IGZO (InGaZnO4) (P2/m), Mg substituting for Zn neighboring an O interstitial (Mg_Zn–O_i), cation-ordered cell, minimum-energy defect configuration for every charge state; r2SCAN (remark: the supercell may bias an open shell's anisotropy; not checked against measurements); slope of the formation energy with tensile biaxial strain in the (001) plane (charge +1, Fermi level at the valence band top) -19 meV/%; slope of the formation energy with tensile strain under uniaxial stress along [100] (charge +1, Fermi level at the valence band top) -17 meV/%